Calculated properties

Al [Fm$\bar{3}$m], randomly distributed Pd_Al substitutional defects, c = 12.0/100 per lattice site by DFT (PBEsol) => shortest distance from Pd to the nearest Pd 2.86 Å, shortest distance from Pd to the nearest Al 2.58 Å, shortest distance from Al to the nearest Al 2.67 Å